First-principles data

Task: estimate the mBEEF result for rhombohedral CaRhSb2 (space group R3m) (remark: doubtful: it includes the strain energy of another functional's geometry).
Answer: ΔH_f -0.75 eV atom⁻¹

Q: What does SevenNet-0 (machine-learned potential) give for orthorhombic TiV2C (space group Cmcm)?
A: The ΔH_f is -0.46 eV atom⁻¹.